Simulation summary

We ran DFT-HSE06 on MgIn2GeN4 [#82] and found that its calculated band gap is 1.99 eV.
When LaCuRhGe2 [#119] is calculated with DFT-PBEsol, the calculated band gap is 0.00 eV.
We ran DFT-HSE06 on TiSiSb [#129] and found that its calculated band gap is 0.00 eV.
We ran optB86b-vdW on SnCdSeTe [Pmn21] and found that its calculated band gap is 0.00 eV.
When SnZnTe2 [R3m] is calculated with rev-vdW-DF2 (remark: doubtful: the gap is so narrow that the bands may be crossed or inverted), the calculated band gap is 0.12 eV.
When Al4PAs2Sb [P-42m] (-1.2% uniaxial strain along [110]) is calculated with DFT (LDA), the calculated band gap is 0.54 eV.
We ran DFT-HSE06 on Ga2TeSSe [Cc] and found that its calculated band gap is 2.50 eV.
When Nb2W3C2N3 [P-6m2] is calculated with DFT-PBEsol, the calculated band gap is 0.00 eV.
We ran DFT-r2SCAN on IrRh2Ga3 [#123] and found that its calculated band gap is 0.00 eV.
When ScZnRhO4 [Imma] (+1.5% biaxial strain in the (100) plane, other dimensions held) is calculated with GW (G0W0 from PBE), the calculated band gap is 1.74 eV.
When Y4GaN5 [Immm] is calculated with DD-PBE0, the calculated band gap is 1.38 eV.
We ran MS-PBEl on rock-salt ZrC [#225] (under biaxial strain of +1.5% in the (110) plane) and found that its calculated band gap is 0.00 eV.
We ran SCAN on Mg2ZnCdTe4 [Pm] (-2.4% biaxial strain in the (001) plane) and found that its calculated band gap is 1.89 eV.
When BaCaAg2Te2F2 [P4mm] (on the lattice of BaSrAg2Te2F2) is calculated with DFT-HSE06, the calculated band gap is 2.07 eV.
We ran DFT-HSE06 on ZnCd4In2S8 [I-4m2] and found that its calculated band gap is 2.20 eV.
When Al4GaN5 [Immm] (-1.2% biaxial strain in the (001) plane) is calculated with vdW-DF-cx, the calculated band gap is 3.18 eV.